Simulation summary

- Ti2HfN (Cmmm): SevenNet-l3i5 (machine-learned potential) formation energy per atom -0.97 eV atom⁻¹
- ordered PbSe0.8Te0.2 (I4/m): SOGGA formation energy per atom -0.46 eV atom⁻¹
- HgPbSe2 (P3m1): PET-OMAD-S (machine-learned potential) formation energy per atom -0.33 eV atom⁻¹
- Ni5Fe (P4/mmm): r2SCAN (remark: doubtful: it includes the strain energy of another functional's geometry) formation energy per atom -0.03 eV atom⁻¹